Computed values

monoclinic Pb₃Se₂Te₃Zn₂ [Cm, No. 8] by TASK => hole effective mass (harmonic mean over directions) 0.540 m0
hexagonal LuRbTe₂ [P6₃/mmc, No. 194] by DD-PBE0 => computed minimum direct band gap 3.028 eV
tetragonal Hf₄PSi [I422, No. 97] by GGA-PBEsol => C33 284.1 GPa, C44 130.3 GPa, directionally averaged bare plasma frequency 3.655 eV, ab-plane unscreened plasma frequency 2.208 eV, Drude plasma frequency for light polarized along c 5.507 eV, mean ρ0 × λ over crystal directions 20.81 10⁻¹⁶ Ω m²
cubic Ag₃Pd [Pm3̄m, No. 221] by rev-vdW-DF2 => E_form -0.1 eV per atom